First-principles data

Crystal  Space group  System  Method  Remark  Result
Ga2CaSiN4  I-42m  neutral Si monovacancy (V_Si), 32-atom supercell  MGGAC  -  net spin magnetisation per cell 4.004 μB; maximum site-projected spin moment 0.620 μB
magnesium lead tin telluride (MgPbSn2Te4)  P2/m  Pb-site Bi (Bi_Pb), 1 out of 4  DFT-HSE06  doubtful  net spin magnetisation per cell 1 μB; maximum site-projected spin moment 0.278 μB
lithium zinc chloride (LiZnCl3)  -  neutral Li monovacancy (V_Li) in a sheet, 40-atom supercell  DFT-PBEsol  -  net spin magnetisation per cell 0.995 μB; maximum site-projected spin moment 0.155 μB
cubic MnCsCl3  -  Mn-site Bi (Bi_Mn), 1 out of 8  r2SCAN+rVV10  -  net spin magnetisation per cell 4 μB; maximum site-projected spin moment 4.533 μB
2H-WS2  P63/mmc  W-site Rh (Rh_W), 1 out of 8  MS0  doubtful: the moment doesn't fit the electron count, so bands are partly filled on this k-mesh  net spin magnetisation per cell 2.236 μB; maximum site-projected spin moment 0.765 μB
yttrium molybdenum oxide (Y6MoO12)  R-3  Y-site Ti (Ti_Y), 1 out of 12  r2SCAN+D3(BJ)  -  net spin magnetisation per cell 1 μB
CaMg2MnSe4  Fmmm  Bi substituting for Se (next to 1 Ca, 4 Mg and 1 Mn), 1 in 16  DFT-PBEsol  -  net spin magnetisation per cell 1 μB; maximum site-projected spin moment 4.260 μB
Rb2CaMgBi2 intermetallic  P-4m2  neutral Rb antisite on the Ca site (Rb_Ca), 24-atom supercell  SCAN+rVV10  -  net spin magnetisation per cell 1 μB; maximum site-projected spin moment 0.107 μB
barium molybdenum oxide (BaMoO4)  C2/c  Mo-site Ge (Ge_Mo), 1 out of 4  DFT-r2SCAN  -  net spin magnetisation per cell 2 μB; maximum site-projected spin moment 0.560 μB; median of the optical transition energies 7.011 eV
delafossite InCuO2  R-3m  Cu-site W (W_Cu), 1 out of 7  DFT-r2SCAN  doubtful: the moment doesn't fit the electron count, so bands are partly filled on this k-mesh  net spin magnetisation per cell 1.104 μB; maximum site-projected spin moment 0.367 μB
Al3NdB4O12  R32  neutral Al monovacancy (V_Al), 40-atom supercell  DFT-PBEsol  -  net spin magnetisation per cell 3 μB; maximum site-projected spin moment 2.569 μB
Al7As5Sb2  R3m  neutral As monovacancy (V_As) (site 3 of 5), 42-atom supercell  DFT-r2SCAN  -  net spin magnetisation per cell 1.079 μB; maximum site-projected spin moment 0.083 μB
Cs4Cu2SbBi  Amm2  neutral Cs vacancy (16-fold site), 32-atom cell  DFT-PBEsol  doubtful  net spin magnetisation per cell 0.222 μB; maximum site-projected spin moment 0.030 μB
CsCl-type CoTi  -  Co-site Bi (Bi_Co), 1 out of 16  DFT-PBEsol  doubtful: two programs disagree under PBEsol  net spin magnetisation per cell 9.067 μB
NpAsS  P4/nmm  neutral S antisite on the As site (S_As), 24-atom supercell  DFT-HSE06  doubtful  net spin magnetisation per cell 30.59 μB
Al2Ga4AsSb5  P3m1  Sb-site Sn (Sn_Sb) (site 3 of 5), 1 out of 20  DFT-r2SCAN  doubtful: the moment doesn't fit the electron count, so bands are partly filled on this k-mesh  net spin magnetisation per cell 0.556 μB; maximum site-projected spin moment 0.075 μB
Ti2MgO4 spinel  Fd-3m  Ti-site Mn (Mn_Ti), 25% Mn substitution  DFT-HSE06  -  net spin magnetisation per cell 7 μB; maximum site-projected spin moment 4.529 μB
indium gallium aluminum nitride (In2GaAl3N6)  Pm  N-site Si (Si_N) (site 2 of 6), 16.7% Si substitution  revPBE0  doubtful  net spin magnetisation per cell 0.500 μB; maximum site-projected spin moment 0.206 μB
NiCs2P2S6  P21/c  neutral P antisite on the Ni site (P_Ni), 44-atom supercell  DFT-PBEsol  -  net spin magnetisation per cell 5 μB; maximum site-projected spin moment 1.229 μB
PbCd3Se4  Pm  As substituting for Se (site 1 of 4), 6.25% As  DFT-r2SCAN  -  net spin magnetisation per cell 0.926 μB; maximum site-projected spin moment 0.147 μB
ε-InSe  P-6m2  Se-site Sn (Sn_Se) (site 1 of 2), 1 out of 16  HSE06+D3(BJ)  doubtful  net spin magnetisation per cell 2 μB; maximum site-projected spin moment 0.553 μB
cadmium rhodium fluoride (CdRhF6)  R-3  neutral Rh monovacancy (V_Rh), 32-atom supercell  r2SCAN+rVV10  -  net spin magnetisation per cell 7 μB; maximum site-projected spin moment 0.869 μB
beta-cristobalite SiO2  I-42d  Si-site Ir (Ir_Si), 6.25% Ir substitution  Hartree-Fock  -  net spin magnetisation per cell 3 μB; maximum site-projected spin moment 1.871 μB
magnesium indium vanadium oxide (MgIn2VO6)  R3  neutral Mg monovacancy (v_Mg), 40-atom supercell  DFT-HSE06  -  net spin magnetisation per cell 2 μB; maximum site-projected spin moment 0.728 μB